DFT results

## Mg2ZnCdTe4 (space group I-4)
GGA-PBEsol results
calculated minimum direct energy gap: 1.623 eV